Simulation summary

Crystal	Symmetry	Method	Formation energy [eV atom⁻¹]	expt.
Ta6Co16Si7	Fm-3m	r²SCAN	-0.5	-
VSiN3	P-3m1	r²SCAN	-0.9	-
CaLaN3	Cmcm	r²SCAN	-1.0	-
PbCuV2O8	C2/m	r²SCAN+U	-1.7	-
CF-type CaAl2O4	-	r²SCAN+rVV10	-3.4	CaAl2O4 (amorphous): formation enthalpy = -545 kcal/mol, or -3.38 eV/atom (298 K, glass)
MgZr7Al6	P-6m2	r²SCAN	-0.4	-
LiIn3Al2As4Te2	P-4m2	r²SCAN+rVV10	-0.5	-
PdHf18Sn5O48	C2	r²SCAN	-3.2	-
Rb17Sc3In16Hf2O40	Pm	r²SCAN	-2.0	-
SrSnSe2	P21/c	r²SCAN+rVV10	-1.4	-
Y11N13	P4/mmm	r²SCAN	-1.7	-
Ta4PtZn2	Immm	r²SCAN	-0.2	-
NaAgF4	Cmc21	r²SCAN+rVV10	-1.9	-
Y7ZnS5	Cmcm	r²SCAN	-1.8	-
Ba8Zr3Ta4O24	R-3m	r²SCAN	-3.4	-
ThW6S8	R-3	r²SCAN	-0.9	-